Computed values

Within DFT-r2SCAN, La2NiCuCd4 [Amm2, #38] is found to have a plasma energy ħω_p of 3.03 eV, a r.m.s. Fermi speed of 4.69 ×10⁵ m/s, a resistivity–mean free path product (ρλ) of 26.4 ×10⁻¹⁶ Ω m², a smallest intraband plasma frequency of 1.74 eV, a Drude plasma energy (maximum over directions) of 3.68 eV and a product of resistivity and electron mean free path along the most favourable axis of 18.8 ×10⁻¹⁶ Ω m². Within DFT-r2SCAN, RhBiSb [P21/c] is found to have a plasma energy ħω_p of 2.34 eV, a r.m.s. Fermi speed of 4.11 ×10⁵ m/s, a resistivity–mean free path product (ρλ) of 40.0 ×10⁻¹⁶ Ω m², a smallest intraband plasma frequency of 2.18 eV, a Drude plasma energy (maximum over directions) of 2.45 eV and a product of resistivity and electron mean free path along the most favourable axis of 37.2 ×10⁻¹⁶ Ω m². SrLaIn [P63/mmc] was studied in DFT-r2SCAN, where its plasma energy ħω_p equals 0.89 eV, its r.m.s. Fermi speed equals 3.45 ×10⁵ m/s, its resistivity–mean free path product (ρλ) equals 230 ×10⁻¹⁶ Ω m², its smallest intraband plasma frequency equals 0.87 eV, its Drude plasma energy (maximum over directions) equals 0.93 eV and its product of resistivity and electron mean free path along the most favourable axis equals 193 ×10⁻¹⁶ Ω m². Within DFT-r2SCAN, Au8In3Sn [Cm, #8] is found to have a plasma energy ħω_p of 4.42 eV, a r.m.s. Fermi speed of 6.83 ×10⁵ m/s, a resistivity–mean free path product (ρλ) of 18.4 ×10⁻¹⁶ Ω m², a smallest intraband plasma frequency of 4.25 eV, a Drude plasma energy (maximum over directions) of 4.51 eV and a product of resistivity and electron mean free path along the most favourable axis of 17.9 ×10⁻¹⁶ Ω m². Rh5Ge2As [Pbam, #55] was studied in DFT-r2SCAN, where its plasma energy ħω_p equals 2.25 eV, its r.m.s. Fermi speed equals 2.50 ×10⁵ m/s, its resistivity–mean free path product (ρλ) equals 29.0 ×10⁻¹⁶ Ω m², its smallest intraband plasma frequency equals 2.05 eV, its Drude plasma energy (maximum over directions) equals 2.52 eV and its product of resistivity and electron mean free path along the most favourable axis equals 22.5 ×10⁻¹⁶ Ω m². Within DFT-r2SCAN, Ti2PtCu3 [Fddd, #70] is found to have a plasma energy ħω_p of 2.25 eV, a r.m.s. Fermi speed of 2.51 ×10⁵ m/s, a resistivity–mean free path product (ρλ) of 30.0 ×10⁻¹⁶ Ω m², a smallest intraband plasma frequency of 1.83 eV, a Drude plasma energy (maximum over directions) of 2.45 eV and a product of resistivity and electron mean free path along the most favourable axis of 27.3 ×10⁻¹⁶ Ω m². Within DFT-r2SCAN, Hf2Mo [I4/mmm, #139] is found to have a plasma energy ħω_p of 4.67 eV, a r.m.s. Fermi speed of 3.90 ×10⁵ m/s, a resistivity–mean free path product (ρλ) of 9.29 ×10⁻¹⁶ Ω m², a smallest intraband plasma frequency of 4.15 eV, a Drude plasma energy (maximum over directions) of 4.92 eV and a product of resistivity and electron mean free path along the most favourable axis of 8.21 ×10⁻¹⁶ Ω m². Within DFT-r2SCAN, ZrTi5Al3 [P6_3/mcm, #193] is found to have a plasma energy ħω_p of 2.22 eV, a r.m.s. Fermi speed of 1.73 ×10⁵ m/s, a resistivity–mean free path product (ρλ) of 19.8 ×10⁻¹⁶ Ω m², a smallest intraband plasma frequency of 1.76 eV, a Drude plasma energy (maximum over directions) of 2.93 eV and a product of resistivity and electron mean free path along the most favourable axis of 11.3 ×10⁻¹⁶ Ω m².